At the HISS level, nitrogen incorporated on the oxygen sublattice (N_O) in monoclinic HfO2 in P21/c (on the O site with 4 Hf neighbours at a mean 2.20 Å, net spin 1 μB at charge 0 and 0 μB at charge -1, in a metastable form at charge 0) (remark: one charge is never the lowest (negative U); the host also self-traps holes; such values missed their lab check) shows a PL FWHM (0 K, hole capture, initial charge -1) of 0.52 eV.